r2SCAN+rVV10 predicts that S/Mo(211) with 16.5 S atoms nm⁻² adsorbed on the originally clean surface (0.97 nm² surface cell) (remark: a rebuilt layer, which a real surface needn't reach; r2SCAN+rVV10's magnetism here may be an artefact) has a mean Bader charge before the modification, lifted surface Mo bonded to 4 S of the added atoms of -0.16 e, an average Bader charge after modification on lifted surface Mo bonded to 4 added S of 1.03 e, an average length of the intact Mo–Mo back bonds before surface modification, for a lifted surface Mo that binds 4 added S of 2.679 Å and a ⟨d_Mo–Mo⟩ of intact back bonds on the modified surface (lifted surface Mo bearing 4 added S) of 2.702 Å.

r2SCAN+rVV10 gives the (000-1) face of 4H-SiC with one H on each top C atom, after adsorbing 6.1 HCl units per nm² (0.98 nm² surface cell) (remark: a rebuilt layer, which a real surface needn't reach; on the hexagonally stacked one of this polytype's two terraces) an initial mean Bader charge of surface C later bonded to 1 added H of -2.54 e, an avg. Bader partial charge, surface C carrying 1 added H, after modification of -1.84 e, a d_bb(C–Si), mean over intact back bonds, before modification, surface C bonded to 1 added H of 1.879 Å and a d_bb(C–Si), mean over intact back bonds, after modification, surface C bonded to 1 added H of 1.860 Å.

r2SCAN+rVV10 predicts that W(110), with half a layer of O in threefold hollows (2×1), after adsorbing 14.2 F per nm² (1.13 nm² cell) (remark: a rebuilt layer, which a real surface needn't reach) has a mean Bader charge before the modification, lifted surface W bonded to 5 F of the added atoms of 0.38 e, an average Bader charge after modification on lifted surface W bonded to 5 added F of 3.42 e, a ⟨d(W–O)⟩ before modification (unbroken back bonds, lifted surface W bound to 5 added F) of 2.038 Å and an average length of the remaining back bonds to O on the modified surface, for lifted surface W binding 5 added F of 1.904 Å.

r2SCAN+rVV10 gives initially bare rutile SnO2(110), after replacing 0.8 O per nm² by 2 Br each (1.29 nm² cell) (remark: sensitive to the slab's thickness) an initial mean Bader charge of surface Sn later bonded to 1 added Br of 2.55 e, an avg. Bader partial charge, surface Sn carrying 1 added Br, after modification of 2.47 e, a d_bb(Sn–O), mean over intact back bonds, before modification, surface Sn bonded to 1 added Br of 2.081 Å and a d_bb(Sn–O), mean over intact back bonds, after modification, surface Sn bonded to 1 added Br of 2.073 Å.

r2SCAN+rVV10 gives Ge(111) with top-site H termination (one H per top Ge atom) and 4.8 F per nm² substituted for H (1.25 nm² surface cell) an initial mean Bader charge of surface Ge later bonded to 1 added F of 0.31 e, an avg. Bader partial charge, surface Ge carrying 1 added F, after modification of 0.70 e, a ⟨d(Ge–Ge)⟩ of the intact back bonds before modification for surface Ge bonded to 1 of the added F atoms of 2.438 Å and an average backbond length to Ge after the modification for surface Ge bound to 1 of the added F (intact backbonds only) of 2.433 Å.

r2SCAN+rVV10 predicts that a rearranged form of α-cristobalite SiO2(101) with NH2, after adsorbing 2.5 HCl per nm² (1.63 nm² cell) (remark: the surface is metastable, as it has a lower form) has an initial mean Bader charge of surface N later bonded to 1 added H of -1.60 e and an avg. Bader partial charge, surface N carrying 1 added H, after modification of -1.48 e.